Compound  Functional  Formation energy [eV per atom]
pseudobrookite-type Sc2TiO5  r²SCAN+U+rVV10  -3.7